Calculated properties

| Crystal | Space group | Case | Theory | Remark | Result |
|---|---|---|---|---|---|
| MoP$_2$ | C2/m | +3% biaxial strain parallel to (001), zero out-of-plane strain | r2SCAN+D3(BJ) | - | DOS within ~0.2 eV of E$_F$ 0.276 states/eV per atom; strain energy 33.04 meV atom⁻¹; mean in-plane stress (negative in compression) 11.31 GPa |
| CaCu$_2$Pb$_2$Sc | P$\bar{3}$m1 | +0.5% (0001) biaxial strain | DFT-r2SCAN | - | DOS within ~0.2 eV of E$_F$ 0.429 states/eV per atom; mean in-plane stress (negative in compression) 0.626 GPa |
| Al$_2$BaH$_2$ | P$\bar{3}$m1 | in the unit cell of BaGa$_2$H$_2$ | DFT-PBEsol | - | DOS within ~0.2 eV of E$_F$ 0.082 states/eV per atom |
| Pd$_2$Ta$_3$ | I4/mmm | +2% (001) biaxial strain | r2SCAN+SOC | - | DOS within ~0.2 eV of E$_F$ 0.712 states/eV per atom; mean in-plane stress (negative in compression) 5.433 GPa |
| Sc2MnAuC | P4/mmm | at 2 GPa | DFT-HSE06 | not the ground state | DOS within ~0.2 eV of E$_F$ 0.301 states/eV per atom; spin polarisation of the electronic states near the Fermi level 21.88 %; maximum local spin moment 3.629 Bohr magnetons |
| IrTaZr$_2$ | P4$_2$/mmc | in the unit cell of Ti$_2$TaIr | DFT-r2SCAN | - | DOS within ~0.2 eV of E$_F$ 0.735 states/eV per atom |
| Ir$_2$Rh | Immm | in the unit cell of Ir$_2$Ni | BEEF-vdW | - | DOS within ~0.2 eV of E$_F$ 0.969 states/eV per atom; average v$_F$ 5.446 10⁵ m/s |
| PtSi$_2$Y$_3$Zn$_3$ | P$\bar{6}$2m | - | r2SCAN+rVV10 | - | DOS within ~0.2 eV of E$_F$ 0.389 states/eV per atom |
| MgCu4Sn-type MgNi$_4$Y | - | - | PBEsol+SOC | - | DOS within ~0.2 eV of E$_F$ 0.865 states/eV per atom |
| Ti3Mn2Pd | P4/mmm | - | DFT-HSE06 | - | DOS within ~0.2 eV of E$_F$ 0.170 states/eV per atom |
| GeSi6C | P3m1 | +1% biaxial strain in the (0001) plane | DFT-PBEsol | - | DOS within ~0.2 eV of E$_F$ 0.107 states/eV per atom; strain energy 2.273 meV atom⁻¹; mean in-plane stress (negative in compression) 2.006 GPa |
| MoPt$_2$ | I4/mmm | - | DFT-PBEsol | doubtful: the average over energy may be far from the value at the Fermi level itself, and can even change the other way | DOS within ~0.2 eV of E$_F$ 0.728 states/eV per atom |
| In2TeSeH2 | P-6m2 | - | DFT-PBEsol | - | DOS within ~0.2 eV of E$_F$ 0.350 states/eV per atom; elastic modulus C$_{11}$ 74.42 GPa; elastic modulus C$_{12}$ 88.61 GPa; elastic modulus C$_{13}$ 41.56 GPa; elastic modulus C$_{33}$ 45.61 GPa; elastic modulus C$_{44}$ 17.53 GPa |
| AgSi$_3$Sr | I4mm | - | r2SCAN-L | - | DOS within ~0.2 eV of E$_F$ 0.241 states/eV per atom |
| HfNbRuZn | I4/mmm | - | BEEF-vdW | - | DOS within ~0.2 eV of E$_F$ 0.807 states/eV per atom |
| trigonal Sc2LaNC2 | P-3m1 | - | DFT-HSE06 | - | DOS within ~0.2 eV of E$_F$ 0.728 states/eV per atom |